First-principles data

At the HSE06 on r2SCAN geometries level, F-43m BP with [Ge_P] = 2.7×10²¹ cm⁻³ (6.25% of P sites) (periodic array of neutral dopants, at the undoped r2SCAN lattice, no spin-orbit coupling) (remark: not checked against measurements) shows a Fermi velocity relative to that of the undoped band, corrected for supercell zone folding of 1, a fraction of spectral weight remaining in the unfolded band at the Fermi surface (FS) of 75 %, a germanium admixture in the band at the Fermi energy of 11 % and a contribution of the replaced host atom to the band at the Fermi surface before doping of 3.6 %. At the r²SCAN level, F-43m GaP with [Ge_P] = 1.5×10²¹ cm⁻³ (6.25% of P sites) (periodic array of neutral dopants, at the undoped r2SCAN lattice, no spin-orbit coupling) (remark: not checked against measurements; the mass is rough, as the band is strongly mixed) shows a Fermi velocity relative to that of the undoped band, corrected for supercell zone folding of 1.03. At the TASK on r2SCAN geometries level, C_P-doped InAlP₂ (P-4m2) at 1.56% site fraction, 3.4×10²⁰ C/cm³ (ordered alloy, periodic array of neutral dopants, at the undoped r2SCAN lattice, no spin-orbit coupling) (remark: not checked against measurements) shows a Fermi velocity relative to that of the undoped band, corrected for supercell zone folding of 0.98, a fraction of spectral weight remaining in the unfolded band at the Fermi surface (FS) of 97 %, a carbon admixture in the band at the Fermi energy of 1.9 % and a contribution of the replaced host atom to the band at the Fermi surface before doping of 1.2 %. According to LAK on r2SCAN geometries, Zn₂SnO₄ (P₄₁₂₂) with 25% of the Sn sites occupied by Sb (3.1×10²¹ cm⁻³) (periodic array of neutral dopants, at the undoped r2SCAN lattice, no spin-orbit coupling) (remark: not checked against measurements) has a Fermi velocity relative to that of the undoped band, corrected for supercell zone folding of 0.93, a fraction of spectral weight remaining in the unfolded band at the Fermi surface (FS) of 83 %, an antimony admixture in the band at the Fermi energy of 21 % and a contribution of the replaced host atom to the band at the Fermi surface before doping of 5.7 %.